First-principles data

the reaction 2 WOF4(g) + B2H6(g) → W(s) + WO2F2(g) + 2 BF3(g) + 3 H2(g) by r²SCAN+rVV10//rev-vdW-DF2 (remark: this method missed its lab check, putting depositions too far uphill) → ΔE<sub>elec</sub> of reaction -2.81 eV, ΔG<sub>rxn</sub> (200 °C, each gas at 1 bar) -4.85 eV, ΔG<sub>rxn</sub> (300 °C, each gas at 1 bar) -5.21 eV, ΔG<sub>rxn</sub> (400 °C, each gas at 1 bar) -5.58 eV
reaction Cu(hfac)(cod)(g) + 11/2 O3(g) → Cu(s) + cod(g) + 5/4 CF4(g) + 15/4 CO2(g) + 11/2 O2(g) + HF(g), cod: 1,5-cyclooctadiene, hfac: hexafluoroacetylacetonate by optB88-vdW//rev-vdW-DF2 (remark: this method missed its lab check, putting depositions too far uphill) → ΔE<sub>elec</sub> of reaction -19.96 eV, ΔG<sub>rxn</sub> (200 °C, each gas at 1 bar) -24.21 eV, ΔG<sub>rxn</sub> (300 °C, each gas at 1 bar) -25.08 eV, ΔG<sub>rxn</sub> (400 °C, each gas at 1 bar) -25.93 eV
reaction Ni(Me-amd)2(g) + BH3(g) → Ni(s) + BH2N(C(CH3)(NCH3))(CH3)(g) + HMe-amd(g), HMe-amd: N,N'-dimethylacetamidine, Me-amd: N,N'-dimethylacetamidinate by optB88-vdW//rev-vdW-DF2 (remark: this method missed its lab check, putting depositions too far uphill) → ΔE<sub>elec</sub> of reaction -2.63 eV, ΔG<sub>rxn</sub> (200 °C, each gas at 1 bar) -2.48 eV, ΔG<sub>rxn</sub> (300 °C, each gas at 1 bar) -2.48 eV, ΔG<sub>rxn</sub> (400 °C, each gas at 1 bar) -2.47 eV